Computed values

1. wurtzite zinc sulfide (P6_3mc), CB electrons: r2SCAN + spin-orbit coupling highest power factor over relaxation time (300 K) 1.8 ×10¹⁰ W/(m K² s), highest power factor over relaxation time (600 K) 5.0 ×10¹⁰ W/(m K² s), highest power factor over relaxation time (900 K) 8.9 ×10¹⁰ W/(m K² s)
2. Rb2GeSe3 (C2/m), positive charge carriers (holes): r2SCAN + spin-orbit coupling highest power factor over relaxation time (300 K) 9.7 ×10¹⁰ W/(m K² s), highest power factor over relaxation time (600 K) 13 ×10¹⁰ W/(m K² s), highest power factor over relaxation time (900 K) 13 ×10¹⁰ W/(m K² s)
3. CaBiO(CO3)F (Pcca), CB electrons: HSE06 + spin-orbit coupling highest power factor over relaxation time (300 K) 4.1 ×10¹⁰ W/(m K² s), highest power factor over relaxation time (600 K) 11 ×10¹⁰ W/(m K² s), highest power factor over relaxation time (900 K) 18 ×10¹⁰ W/(m K² s)
4. orthorhombic perovskite lanthanum gallate, CB electrons: HSE06 + spin-orbit coupling highest power factor over relaxation time (with a coefficient of at least 100 microvolt per K, 300 K) 2.8 ×10¹⁰ W/(m K² s), highest power factor over relaxation time (with a coefficient of at least 100 microvolt per K, 900 K) 15 ×10¹⁰ W/(m K² s)
5. δ-magnesium borohydride, positive charge carriers (holes): HSE06 + spin-orbit coupling highest power factor over relaxation time (300 K) 28 ×10¹⁰ W/(m K² s), highest power factor over relaxation time (600 K) 34 ×10¹⁰ W/(m K² s), highest power factor over relaxation time (900 K) 33 ×10¹⁰ W/(m K² s)
6. HgSnS (Cmcm), holes: r2SCAN + spin-orbit coupling (remark: The undoped crystal's own electrons and holes change the coefficient by 10 μV/K or more up to 10²⁰ per cm³ at 300 K, up to 10²⁰ at 600 K and up to 10²⁰ at 900 K, and the second set's often at heavier doping and lower temperature too. Those values, of which some even have their sign reversed, hang on the overlap, and on giving electrons and holes the same relaxation time. r2SCAN can close a real gap. HSE06 gives these bands no gap) highest power factor over relaxation time (300 K) 2.3 ×10¹⁰ W/(m K² s), highest power factor over relaxation time (600 K) 9.4 ×10¹⁰ W/(m K² s), highest power factor over relaxation time (900 K) 18 ×10¹⁰ W/(m K² s)
7. Sn2Nb2O7 (C2/m), CB electrons: HSE06 + spin-orbit coupling highest power factor over relaxation time (300 K) 15 ×10¹⁰ W/(m K² s), highest power factor over relaxation time (600 K) 37 ×10¹⁰ W/(m K² s), highest power factor over relaxation time (900 K) 47 ×10¹⁰ W/(m K² s)
8. C40 chromium disilicide (P6_222), positive charge carriers (holes): HSE06 + spin-orbit coupling highest power factor over relaxation time (300 K) 15 ×10¹⁰ W/(m K² s), highest power factor over relaxation time (600 K) 39 ×10¹⁰ W/(m K² s), highest power factor over relaxation time (900 K) 59 ×10¹⁰ W/(m K² s)